Relaxed structures from a DFT study of H2 adsorbed on Al-terminated γ-TiAl(110) precovered with 11.0 Cl per nm²

They can include metastable forms and reference structures, such as a clean host or a free molecule. Learned potentials proposed many of the starting structures, and made any amorphous part.

A slab (Al48Cl15H2Ti36), relaxed in rev-vdW-DF2 with the first 48 atoms held:
101
Lattice="12.1905 0 0 -4.0635 11.2331 0 0 0 25" pbc="T T F"
Al 0 1.404 6
Al 4.064 1.404 6
Al 8.127 1.404 6
Al 0 4.212 6
Al 4.064 4.212 6
Al 8.127 4.212 6
Al 0 7.021 6
Al 4.064 7.021 6
Al 8.127 7.021 6
Al 0 9.829 6
Al 4.064 9.829 6
Al 8.127 9.829 6
Ti 2.032 0 7.404
Ti 6.095 0 7.404
Ti 10.159 0 7.404
Ti 2.032 2.808 7.404
Ti 6.095 2.808 7.404
Ti 10.159 2.808 7.404
Ti -2.032 5.617 7.404
Ti 2.032 5.617 7.404
Ti 6.095 5.617 7.404
Ti -2.032 8.425 7.404
Ti 2.032 8.425 7.404
Ti 6.095 8.425 7.404
Al 0 1.404 8.808
Al 4.064 1.404 8.808
Al 8.127 1.404 8.808
Al 0 4.212 8.808
Al 4.064 4.212 8.808
Al 8.127 4.212 8.808
Al 0 7.021 8.808
Al 4.064 7.021 8.808
Al 8.127 7.021 8.808
Al 0 9.829 8.808
Al 4.064 9.829 8.808
Al 8.127 9.829 8.808
Ti 2.032 0 10.212
Ti 6.095 0 10.212
Ti 10.159 0 10.212
Ti 2.032 2.808 10.212
Ti 6.095 2.808 10.212
Ti 10.159 2.808 10.212
Ti -2.032 5.617 10.212
Ti 2.032 5.617 10.212
Ti 6.095 5.617 10.212
Ti -2.032 8.425 10.212
Ti 2.032 8.425 10.212
Ti 6.095 8.425 10.212
Al 0.008 1.39 11.632
Al 0.022 4.198 11.592
Al 0.001 7.033 11.563
Al 8.133 7.002 11.595
Al 8.129 9.834 11.6
Al 0.021 9.856 11.628
Al 4.074 1.394 11.655
Al 8.109 1.434 11.668
Al 4.024 4.243 11.654
Al 8.105 4.21 11.697
Al 4.031 7.059 11.662
Al 4.074 9.819 11.669
Ti -1.941 5.584 12.941
Ti 6.053 5.743 12.945
Ti -2.005 8.435 12.933
Ti 1.955 8.418 12.94
Ti 2.042 2.769 13.041
Ti 10.255 2.845 13.047
Ti 5.974 2.907 13.007
Ti -2.059 11.172 12.99
Ti 2.065 11.188 13.014
Ti 10.155 -0.001 13.097
Ti 1.946 5.673 13.052
Ti 6.179 8.462 13.071
Al 8.35 7.012 14.312
Al 8.117 1.634 14.399
Al -0.107 7.025 14.404
Al 8.14 9.786 14.414
Al 0.394 1.361 14.495
Al 0.136 4.254 14.454
Al 3.526 4.231 14.666
Cl 5.876 1.408 14.986
Cl 5.908 4.489 14.959
Cl 2.342 9.595 15.034
Al 4.765 10.032 15.043
Cl 10.469 1.44 15.204
Al 2.804 6.756 15.228
Cl 5.148 7.605 15.25
Al 9.563 4.566 15.399
Al -1.552 9.374 15.428
Al 2.777 1.773 15.534
Cl 8.258 2.925 16.454
Cl 8.368 6.211 16.526
Cl -0.403 11.089 16.504
Cl -0.422 7.822 16.648
Cl -0.767 4.408 16.732
Cl 8.704 9.528 16.727
Cl 0.915 1.576 16.847
Cl 3.686 3.351 16.926
Cl 4.82 10.421 17.157
Cl 2.684 6.838 17.357
H 10.268 1.406 18.931
H 10.636 2.02 19.16

A slab (Al48Cl15H2Ti36), relaxed in rev-vdW-DF2 with the first 48 atoms held:
101
Lattice="12.1905 0 0 -4.0635 11.2331 0 0 0 25" pbc="T T F"
Al 0 1.404 6
Al 4.064 1.404 6
Al 8.127 1.404 6
Al 0 4.212 6
Al 4.064 4.212 6
Al 8.127 4.212 6
Al 0 7.021 6
Al 4.064 7.021 6
Al 8.127 7.021 6
Al 0 9.829 6
Al 4.064 9.829 6
Al 8.127 9.829 6
Ti 2.032 0 7.404
Ti 6.095 0 7.404
Ti 10.159 0 7.404
Ti 2.032 2.808 7.404
Ti 6.095 2.808 7.404
Ti 10.159 2.808 7.404
Ti -2.032 5.617 7.404
Ti 2.032 5.617 7.404
Ti 6.095 5.617 7.404
Ti -2.032 8.425 7.404
Ti 2.032 8.425 7.404
Ti 6.095 8.425 7.404
Al 0 1.404 8.808
Al 4.064 1.404 8.808
Al 8.127 1.404 8.808
Al 0 4.212 8.808
Al 4.064 4.212 8.808
Al 8.127 4.212 8.808
Al 0 7.021 8.808
Al 4.064 7.021 8.808
Al 8.127 7.021 8.808
Al 0 9.829 8.808
Al 4.064 9.829 8.808
Al 8.127 9.829 8.808
Ti 2.032 0 10.212
Ti 6.095 0 10.212
Ti 10.159 0 10.212
Ti 2.032 2.808 10.212
Ti 6.095 2.808 10.212
Ti 10.159 2.808 10.212
Ti -2.032 5.617 10.212
Ti 2.032 5.617 10.212
Ti 6.095 5.617 10.212
Ti -2.032 8.425 10.212
Ti 2.032 8.425 10.212
Ti 6.095 8.425 10.212
Al 0.008 1.398 11.608
Al 4.068 1.439 11.601
Al 8.108 1.421 11.629
Al 0.031 4.185 11.647
Al 4.068 4.215 11.636
Al 0.024 6.988 11.591
Al -0.023 9.834 11.554
Al 4.067 9.841 11.604
Al 8.103 4.251 11.663
Al 8.111 7.003 11.712
Al 4.058 7.055 11.653
Al 8.146 9.822 11.672
Ti 5.977 0.015 12.898
Ti 1.93 8.451 12.942
Ti 2.07 0.005 12.958
Ti 10.083 0.068 13.046
Ti 2.064 2.779 12.994
Ti 6.086 2.785 13.007
Ti 5.943 5.655 13.018
Ti -1.951 8.33 12.987
Ti 6.132 8.549 13.032
Ti 10.134 2.805 13.08
Ti -1.904 5.597 13.052
Ti 2.087 5.628 13.111
Al 0.094 1.386 14.335
Al 3.788 9.926 14.283
Al 8.105 4.363 14.39
Al 0.153 7.049 14.449
Al -0.034 9.809 14.378
Al 0.409 4.174 14.509
Al -3.351 9.782 14.692
Al 8.552 1.434 14.833
Al 3.401 7.192 14.943
Cl 6.111 1.211 14.966
Cl 5.836 4.191 15.003
Cl 5.817 7.147 14.966
Cl 6.559 10.037 15.09
Cl 10.459 4.107 15.213
Al 2.575 0.898 15.419
Al -2.51 7.256 15.46
Al 2.815 4.524 15.575
Cl 8.269 5.669 16.436
Cl 3.559 9.178 16.429
Cl 3.643 2.594 16.588
Cl -0.228 10.577 16.625
Cl 0.577 1.012 16.68
Cl -0.581 7.071 16.731
Cl 0.911 4.254 16.843
Cl 8.874 8.886 16.895
Cl 8.752 1.561 16.985
Cl 3.695 5.984 17.079
H 10.147 3.799 18.733
H 10.552 4.39 18.961

A slab (Al48Cl15Ti36), relaxed in rev-vdW-DF2 with the first 48 atoms held:
99
Lattice="12.1905 0 0 -4.0635 11.2331 0 0 0 25" pbc="T T F"
Al 0 1.404 6
Al 4.064 1.404 6
Al 8.127 1.404 6
Al 0 4.212 6
Al 4.064 4.212 6
Al 8.127 4.212 6
Al 0 7.021 6
Al 4.064 7.021 6
Al 8.127 7.021 6
Al 0 9.829 6
Al 4.064 9.829 6
Al 8.127 9.829 6
Ti 2.032 0 7.404
Ti 6.095 0 7.404
Ti 10.159 0 7.404
Ti 2.032 2.808 7.404
Ti 6.095 2.808 7.404
Ti 10.159 2.808 7.404
Ti -2.032 5.617 7.404
Ti 2.032 5.617 7.404
Ti 6.095 5.617 7.404
Ti -2.032 8.425 7.404
Ti 2.032 8.425 7.404
Ti 6.095 8.425 7.404
Al 0 1.404 8.808
Al 4.064 1.404 8.808
Al 8.127 1.404 8.808
Al 0 4.212 8.808
Al 4.064 4.212 8.808
Al 8.127 4.212 8.808
Al 0 7.021 8.808
Al 4.064 7.021 8.808
Al 8.127 7.021 8.808
Al 0 9.829 8.808
Al 4.064 9.829 8.808
Al 8.127 9.829 8.808
Ti 2.032 0 10.212
Ti 6.095 0 10.212
Ti 10.159 0 10.212
Ti 2.032 2.808 10.212
Ti 6.095 2.808 10.212
Ti 10.159 2.808 10.212
Ti -2.032 5.617 10.212
Ti 2.032 5.617 10.212
Ti 6.095 5.617 10.212
Ti -2.032 8.425 10.212
Ti 2.032 8.425 10.212
Ti 6.095 8.425 10.212
Al 0.009 1.389 11.632
Al 0.022 4.198 11.592
Al 0.001 7.033 11.563
Al 8.133 7.002 11.595
Al 8.13 9.834 11.599
Al 0.022 9.856 11.629
Al 4.074 1.394 11.655
Al 8.109 1.434 11.668
Al 4.025 4.243 11.654
Al 8.105 4.21 11.697
Al 4.031 7.059 11.662
Al 4.074 9.819 11.668
Ti -1.94 5.583 12.941
Ti 6.053 5.743 12.947
Ti -2.004 8.434 12.932
Ti 1.956 8.418 12.941
Ti 2.042 2.768 13.043
Ti 10.254 2.845 13.045
Ti 5.974 2.907 13.008
Ti -2.059 11.171 12.99
Ti 2.066 11.188 13.014
Ti 10.155 -0.001 13.095
Ti 1.947 5.672 13.053
Ti 6.179 8.462 13.071
Al 8.351 7.011 14.311
Al 8.117 1.634 14.399
Al -0.106 7.024 14.403
Al 8.14 9.785 14.413
Al 0.393 1.359 14.494
Al 0.135 4.253 14.455
Al 3.526 4.229 14.668
Cl 5.876 1.407 14.987
Cl 5.909 4.488 14.96
Cl 2.346 9.595 15.035
Al 4.77 10.035 15.048
Cl 10.469 1.439 15.201
Al 2.806 6.756 15.228
Cl 5.15 7.606 15.25
Al 9.562 4.564 15.397
Al -1.551 9.371 15.426
Al 2.773 1.772 15.536
Cl 8.264 2.921 16.46
Cl 8.368 6.209 16.526
Cl -0.405 11.087 16.504
Cl -0.421 7.82 16.647
Cl -0.77 4.403 16.734
Cl 8.706 9.523 16.725
Cl 0.907 1.573 16.851
Cl 3.683 3.349 16.928
Cl 4.833 10.435 17.157
Cl 2.686 6.837 17.356
